Computed values

TiMo₆ (Fmmm), (100) face, slab thickness = 6.3 Å by HSE → vacuum work function 3.66 eV
SrMg2SnSi (I4mm), (100) surface, 6.9 Å film by r2SCAN+D3(BJ)-ATM+SOC → vacuum work function 3.73 eV
ScRh2Si2 (I4/mmm), (100) surface, 3.9 Å film by HSE (remark: doubtful) → vacuum work function 4.66 eV
Ti₄GeC₂Bi (P6̄m2), (112̄0) face, slab thickness = 7.9 Å by r2SCAN+SOC → vacuum work function 3.80 eV
Ti₃Te (Pm3̄m), (111) face, slab thickness = 14.1 Å by DFT-LDA → vacuum work function 3.66 eV
TaTi₂O₆ (P4₂/mnm), (001) face, slab thickness = 17.9 Å by r2SCAN+D3(BJ)-ATM (remark: doubtful) → vacuum work function 3.18 eV
YIr4Ga6 (I-42m), (001) surface, 13.8 Å film by rev-vdW-DF2 → vacuum work function 4.74 eV
CaRhSiN (P4/nmm), (100) surface, 5.8 Å film by HSE (remark: doubtful) → vacuum work function 3.65 eV
Sr₂CaAg₆, slab model of the (101̄0) surface, ~7 Å thick ({11-20} of the parent hexagonal lattice), outermost Ag replaced by Au by GAM → vacuum work function 3.55 eV
HfTi₂Al₂ (P4/mbm), (100) face, slab thickness = 14.7 Å by rVV10 → vacuum work function 4.08 eV
SrCa₂Ir (Cmcm), (001) face, slab thickness = 9.2 Å by mBEEF → vacuum work function 2.89 eV
TaMo2C, (11-20) film, about 8 Å thick (on the ordered crystal's own axes), with V for the outermost Mo by GGA-PBEsol → vacuum work function 3.71 eV
WPt₂ (Cmcm), (001) face, slab thickness = 11.3 Å by HSE → vacuum work function 5.44 eV
NiIn₃ (P4₂/mnm), (100) face, slab thickness = 10.1 Å by GAM → vacuum work function 3.95 eV
LaY₂In₃ (P4/mmm), (110) face, slab thickness = 5.3 Å by GGA-PBEsol → vacuum work function 3.27 eV
Nb3Mo2Ru (Cmmm), (010) surface, 13.5 Å film by r²SCAN → vacuum work function 4.31 eV
VPt₈, slab model of the (110) surface, about 12 Å thick, with palladium in place of the outermost platinum by r²SCAN → vacuum work function 4.79 eV
La5PSe4 (I4/mmm), (001) surface, 15.0 Å film by HSE → vacuum work function 2.17 eV
YZr4Ru5 (P4/mmm), (110) surface, 4.6 Å film by BEEF-vdW → vacuum work function 4.08 eV
L12 PdCu₃ (Pm3̄m), (311) face, slab thickness = 4.4 Å by r2SCAN+SOC → vacuum work function 4.70 eV
Sc₂ZrIn, slab model of the (100) surface, film thickness ca. 13 Å, Miller indices {110} in the underlying tetragonal lattice, Ti substitution at the outermost Sc positions by DFT-LDA → vacuum work function 3.93 eV
Nb8Pt, (110) film, about 14 Å thick by HSE → vacuum work function 4.56 eV
FePdSb₄ (P2₁/c), (010) face, slab thickness = 9.5 Å by TM (remark: doubtful: the cells may differ in a second way, such as a distortion that only some of them made, so their differences needn't come from the stated change) → vacuum work function 4.38 eV
Hf2Si (I4/mcm), (100) surface, 13.0 Å film by GGA-PBEsol → vacuum work function 3.03 eV